First-principles data

ScNi2Ga (space group Fm-3m) by DFT (r2SCAN) => net magnetic moment μ 0.00 μB per atom
Rb2Ni3Se4 (space group Fmmm) by r2SCAN+rVV10 => D_calc 5.10 g/cm³, energy above the convex hull of competing phases -47 meV atom⁻¹, cohesive energy (E_coh) 3.77 eV/atom
hexagonal Ag₂Al₃Lu₃Rh (space group P6̄2m) by DFT (r2SCAN) => D_calc 8.67 g/cm³, cohesive energy (E_coh) 4.47 eV/atom, total DOS at the Fermi energy 0.673 per eV per atom
Cs3Mn2F9 (space group Cm) by r2SCAN+U+rVV10 => D_calc 4.45 g/cm³, energy above the convex hull of competing phases 53 meV atom⁻¹
cubic BaLu₂O₄ (space group Fd3̄m) by r2SCAN+rVV10 => D_calc 7.89 g/cm³, cohesive energy (E_coh) 6.84 eV/atom
cubic FeH₆NaSr (space group F4̄3m) by DFT (r2SCAN) => D_calc 2.94 g/cm³, energy above the convex hull of competing phases 29 meV atom⁻¹, cohesive energy (E_coh) 2.75 eV/atom
monoclinic CsCuF₅ (space group C2/m) by DFT (r2SCAN) => net magnetic moment μ 0.00 μB per atom
LiNiFe2F8 (space group P-1) by r2SCAN+U => calculated minimum direct band gap 0.88 eV
tetragonal gallium tantalate (GaTaO₄) (space group I4₁md) by DFT (r2SCAN) => formation energy per atom -2.65 eV/atom
monoclinic CsInSe₂ (space group C2) by DFT (PBE) => net magnetic moment μ 0.00 μB per atom
rhombohedral Ba₃Cd₂Li₂S₆ (space group R3̄m) by r2SCAN+rVV10 => net magnetic moment μ 0.00 μB per atom
tetragonal cadmium monofluoride (CdF) (space group I4/mmm) by hybrid DFT (HSE06) => calculated Eg 0.28 eV
triclinic Na₄O₃Sn (space group P1̄) by DFT (PBE) => calculated Eg 1.69 eV
monoclinic Br₂Pt₄Se₃ (space group C2/c) by hybrid DFT (HSE06) => calculated minimum direct band gap 1.58 eV
monoclinic BLiO₈W₂ (space group P2) by DFT (r2SCAN) => calculated minimum direct band gap 3.09 eV
cubic IrSbTh (space group F4̄3m) by DFT (r2SCAN) => net magnetic moment μ 0.00 μB per atom